{"compound": "PtFeO2", "space_group": "R-3m", "system": "(11-20) surface, 6.9 Å film", "method": "PBEsol", "remark": "doubtful", "work function [eV]": 4.5}
{"compound": "Mo6WTa2", "space_group": "C2/m", "method": "EAM (force field)", "lowest optical phonon at the zone centre (negative if imaginary) [cm⁻¹]": 121.3}
{"compound": "Lu8CNO6", "space_group": "Fm-3m", "method": "HSE06", "theoretical band gap [eV]": 0.0}
{"compound": "(10-11)-oriented Ru7Nb6 surface", "space_group": "R-3m", "system": "13.1 Å film", "method": "HSE06", "theoretical band gap [eV]": 0.0}
{"compound": "AlGa2Pd2", "system": "slab model of the (10-10) surface, about 11 Å thick (on the ordered crystal's own axes)", "method": "HSE06", "work function [eV]": 4.6}
{"compound": "MoW3SeTe7", "space_group": "P3m1", "method": "HSE06", "theoretical widest gap near the Fermi level [eV]": 1.021, "theoretical gap between filled and empty levels [eV]": 1.021}
{"compound": "Ba2CdSb2", "space_group": "Cmc21", "system": "(100) surface, 7.3 Å film", "method": "r2SCAN", "electron affinity [eV]": 3.0}
{"compound": "Co8Ta", "space_group": "I4/mmm", "method": "PBEsol", "elastic constant C13 [GPa]": 195.6, "elastic constant C33 [GPa]": 341.4, "elastic constant C44 [GPa]": 153.2, "largest spin moment on one atom [μB]": 1.369, "Poisson's ratio (Hill average)": 0.298, "longitudinal speed of sound in a polycrystal [km/s]": 5.993}
{"compound": "BaBi2O4", "space_group": "C2/m", "system": "sheet, 2 layers", "method": "HISS+SOC", "ionization potential [eV]": 5.8}
{"compound": "(110)-oriented NbTa2Hf2C5 surface", "space_group": "I4/mmm", "system": "9.0 Å film", "method": "r2SCAN", "theoretical band gap [eV]": 0.0}
{"compound": "Tl4InBr5", "space_group": "I4/m", "system": "(100) surface, 10.3 Å film", "method": "r2SCAN", "theoretical band gap [eV]": 2.7}
{"compound": "ZnPd2Pt5", "space_group": "C2/m", "system": "neutral missing Zn atom (v_Zn), 32-atom cell", "method": "HSE06", "density of states within about 0.4 eV of the Fermi level [states/eV per atom]": 0.731}
{"compound": "(110)-oriented AlAgO2 surface", "space_group": "I-42d", "system": "8.7 Å film", "method": "HSE06", "mean distance to the nearest neighbour [Å]": 1.851, "distance between the film's outermost nuclei [Å]": 7.888, "shortest distance between two atoms [Å]": 1.671}
{"compound": "Ga2InN2As", "space_group": "P3m1", "system": "neutral In-on-As antisite (In_As), 24-atom cell", "method": "SCAN", "density of states within about 0.4 eV of the Fermi level [states/eV per atom]": 0.078}
{"compound": "As", "space_group": "P-3m1", "method": "HSE06+D3(BJ)", "theoretical band gap [eV]": 0.0, "measured": "As (amorphous): band gap = 1.18 eV (300 K)"}
{"compound": "Bi2Ni3Se2", "space_group": "I2_13", "system": "S at the Se position (S_Se), 1 in 8", "method": "r2SCAN", "density of states within about 0.4 eV of the Fermi level [states/eV per atom]": 0.316}
{"compound": "Zn7CdSeTe7", "space_group": "P1", "system": "neutral missing Zn atom (v_Zn) (site 1 of 7), 32-atom cell, from the pure elements", "method": "PBEsol", "defect formation energy [eV]": 2.1}
{"compound": "Al2In13Ga9Se24", "space_group": "P31m", "system": "middle pair", "method": "PET-OMAD-S+D3(BJ) (machine-learned potential)", "interaction energy of the pair (negative for attraction) [eV]": 0.132}
{"compound": "Y4SiSeS2", "space_group": "P2/m", "system": "Lu at the Y position (Lu_Y) (next to 3 S, 1 Se and 2 Si), 1 in 16", "method": "PBEsol", "density of states within about 0.4 eV of the Fermi level [states/eV per atom]": 0.323}
{"compound": "Nb3S4", "space_group": "P-3m1", "system": "Mo at the Nb position (Mo_Nb) (site 1 of 2), 1 in 12", "method": "r2SCAN+D3(BJ)", "lattice constant a [Å]": 3.285, "lattice constant c [Å]": 12.61, "mean distance from the doped site to its 6 nearest neighbours [Å]": 2.502, "change in volume per atom [%]": -0.499}
{"compound": "HfV2MoO6", "space_group": "R3", "method": "r2SCAN", "remark": "doubtful: two programs disagree under PBEsol", "lattice constant a [Å]": 4.987, "lattice constant c [Å]": 14.98}
{"compound": "Mg4ZnSe5", "space_group": "I-4m2", "system": "(100) surface, 8.3 Å film", "method": "HSE06", "electron affinity [eV]": 3.3}
{"compound": "Sn3Pd4Sr2As", "space_group": "P-4m2", "system": "neutral interstitial Sr (Sr_i), 30-atom cell, from the pure elements", "method": "MACE-MPA-0 (machine-learned potential)", "remark": "doubtful: a label or description may not fit the structure that was computed", "defect formation energy [eV]": 2.1}
{"compound": "(001)-oriented Al4CoY2Ge2 surface", "space_group": "I4/mmm", "system": "9.7 Å film", "method": "r2SCAN", "mean distance to the nearest neighbour [Å]": 2.618, "distance between the film's outermost nuclei [Å]": 6.912, "shortest distance between two atoms [Å]": 2.412}
{"compound": "L12-ordered CuAu3", "system": "W at the Au position (W_Au), 1 in 24", "method": "HSE06", "substitution energy [eV]": 2.9}
{"compound": "Ga5As2Sb3", "space_group": "Cm", "system": "neutral As-on-Sb antisite (As_Sb) (site 1 of 3), 30-atom cell, from the pure elements", "method": "LDA", "remark": "doubtful: it includes the strain energy of another functional's geometry", "defect formation energy [eV]": -0.2}
{"compound": "AlNb2Sc", "space_group": "P4/mmm", "method": "r2SCAN+D3(BJ)", "density of states within about 0.4 eV of the Fermi level [states/eV per atom]": 0.794}
{"compound": "Zn2Mg2CdO5", "space_group": "C2", "method": "r2SCAN", "mean electron mass [electron masses]": 0.27}
{"compound": "InAu4Sr", "space_group": "F-43m", "method": "SCAN", "energy of formation [eV per atom]": -0.5}
{"compound": "half-Heusler PtTiGe", "system": "Te at the Ge position (Te_Ge), 12.5% Te", "method": "TASK", "net spin moment of the cell [μB]": 2, "largest spin moment on one atom [μB]": 0.302}
{"compound": "FeTi3N", "space_group": "Cmcm", "system": "S at the N position (S_N), 1 in 6", "method": "r2SCAN", "lattice constant a [Å]": 3.026, "lattice constant b [Å]": 10.45, "lattice constant c [Å]": 8.199, "mean distance from the doped site to its 6 nearest neighbours [Å]": 2.295, "change in volume per atom [%]": 3.326}
{"compound": "GaPdRu2Sc4", "space_group": "R-3m", "method": "r2SCAN", "density of states within about 0.4 eV of the Fermi level [states/eV per atom]": 0.467}